First-principles data

compound	symmetry	theory	result
CsSc4FeOsTe2	Pmm2	r2SCAN	density 5.58 g/cm³; decomposition energy ΔEd (compound minus competing phases) 31 meV atom⁻¹; cohesive energy Ec 4.60 eV/atom; electronic DOS g(EF) 0.23 per eV per atom
Li6Cd2ZnSi3Se12	Pmn21	r²SCAN+rVV10	bulk modulus 40 GPa